Calculated properties

formula & symmetry & system & theory & remark & E$_{form}$ [eV] \\
\hline
Sr$_3$TaTi$_2$O$_9$ & P-3m1 & neutral strontium vacancy defect (site 1 of 2), 30-atom cell, μ$_i$ = μ$_i$(pure element) & HSE06 & doubtful: it includes the strain energy of another functional's geometry & 2.9 \\